Computed values

r2SCAN with semicore states gives a Zn atom (bonded to 4 O at 1.92 to 1.99 Å) in a-InGaZnO (In:Ga:Zn = 3:1:2) (pristine structure from quench run 7) (remark: such values missed their lab check; a learned potential made the glass) a quadrupole coupling C_Q of ⁶⁷Zn of 9.5 MHz.
r2SCAN meta-GGA gives a Zn atom (bonded to 4 O at 1.90 to 2.22 Å) in low-density a-InGaZnO4 (ρ = 4.75 g/cm³) (pristine structure from quench run 5) (remark: such values missed their lab check; a learned potential made the glass; the sign means little, as η is near 1) a quadrupole coupling C_Q of ⁶⁷Zn of 22.8 MHz and a field-gradient asymmetry η of 0.98.
LAK on r2SCAN geometries gives a Zn atom (bonded to 4 O; 3.30 Å from the defect) at an O vacancy (charge 0; the missing O was bonded to 1 In and 2 Ga; nearest metals Ga at 1.6 Å, Ga at 1.6 Å, In at 2.7 Å, Ga at 3.2 Å and Zn at 3.3 Å) in a-InGaZnO (In:Ga:Zn = 2:1:2) (remark: such values missed their lab check; a learned potential made the glass; the sign means little, as η is near 1) a quadrupole coupling C_Q of ⁶⁷Zn of -18.4 MHz.
r2SCAN meta-GGA predicts that a Zn atom (bonded to 5 O; to 4 O without the defect; 3.67 Å from the defect) at an O vacancy (charge +2; the missing O was bonded to 4 Zn; nearest metals Zn at 2.1 Å, Zn at 2.5 Å, Zn at 2.6 Å, Zn at 2.7 Å and Zn at 3.7 Å) in amorphous oxide of In and Zn in the atomic ratio 1:5 (remark: such values missed their lab check; a learned potential made the glass; includes a lasting rearrangement of the glass) has a quadrupole coupling C_Q of ⁶⁷Zn of -14.2 MHz and a field-gradient asymmetry η of 0.87.
HSE06 on r2SCAN geometries predicts that a Zn atom (bonded to 4 O; 2.71 Å from the defect) at an O vacancy (charge 0; the missing O was bonded to 3 In and 1 Zn; nearest metals In at 1.7 Å, In at 1.8 Å, In at 2.7 Å, Zn at 2.7 Å and In at 3.6 Å) in amorphous In-Ga-Zn oxide (In:Ga:Zn = 5:1:3) (remark: such values missed their lab check; a learned potential made the glass) has a quadrupole coupling C_Q of ⁶⁷Zn of -30.0 MHz.
LAK on r2SCAN geometries gives a Zn atom (bonded to 4 O; 3.86 Å from the defect) at interstitial H (charge -1; as a hydroxyl; nearest metals In at 2.5 Å, Zn at 2.7 Å, Zn at 2.7 Å, Zn at 2.7 Å and Zn at 2.7 Å) in amorphous In-Ga-Zn oxide (In:Ga:Zn = 1:1:4) (remark: such values missed their lab check; a learned potential made the glass; metals trap two of the electrons, and in HSE06 such forms are almost never as stable as charge +1; includes a lasting rearrangement of the glass) a quadrupole coupling C_Q of ⁶⁷Zn of 20.4 MHz.
HSE06 on r2SCAN geometries gives a Zn atom (bonded to 4 O at 1.93 to 2.04 Å) (the lower in coupling of 2 such) in amorphous oxide of In and Zn in the atomic ratio 1:3 (pristine structure from quench run 4) (remark: such values missed their lab check; a learned potential made the glass) a quadrupole coupling C_Q of ⁶⁷Zn of 19.7 MHz.
r2SCAN meta-GGA gives a Zn atom (bonded to 5 O at 1.97 to 2.26 Å) in amorphous oxide of In and Zn in the atomic ratio 1:1 (pristine structure from quench run 4) (remark: such values missed their lab check; a learned potential made the glass) a quadrupole coupling C_Q of ⁶⁷Zn of 28.3 MHz and a field-gradient asymmetry η of 0.45.
LAK on r2SCAN geometries gives a Zn atom (bonded to 5 O at 1.97 to 2.29 Å) in a-InGaZnO (In:Ga:Zn = 1:1:2) (pristine structure from quench run 6) (remark: such values missed their lab check; a learned potential made the glass) a quadrupole coupling C_Q of ⁶⁷Zn of 31.8 MHz.
r2SCAN meta-GGA gives a Zn atom (bonded to 4 O at 1.94 to 2.02 Å) (the higher in coupling of 2 such) in a-InGaZnO (In:Ga:Zn = 5:1:6) (pristine structure from quench run 2) (remark: such values missed their lab check; a learned potential made the glass) a quadrupole coupling C_Q of ⁶⁷Zn of 30.8 MHz and a field-gradient asymmetry η of 0.61.
LAK on r2SCAN geometries gives a Zn atom (bonded to 4 O; 3.53 Å from the defect) at an O vacancy holding two H (charge 0; as two H on metals; the missing O was bonded to 2 Ga and 1 Zn; nearest metals Ga at 1.7 Å, Zn at 1.9 Å, Ga at 2.9 Å, Zn at 3.4 Å and Zn at 3.6 Å) in amorphous Ga-Zn oxide (Ga:Zn = 1:5) (remark: such values missed their lab check; a learned potential made the glass; includes a lasting rearrangement of the glass) a quadrupole coupling C_Q of ⁶⁷Zn of -29.4 MHz.
HSE06 on r2SCAN geometries gives a Zn atom (bonded to 4 O; 2.15 Å from the defect) at an O vacancy (charge +2; the missing O was bonded to 2 Ga and 2 Zn; nearest metals Zn at 1.6 Å, Zn at 2.1 Å, Ga at 2.4 Å, Ga at 2.9 Å and Zn at 3.1 Å) in amorphous oxide of Ga and Zn in the atomic ratio 1:2 (remark: such values missed their lab check; a learned potential made the glass; includes a lasting rearrangement of the glass) a quadrupole coupling C_Q of ⁶⁷Zn of 39.4 MHz.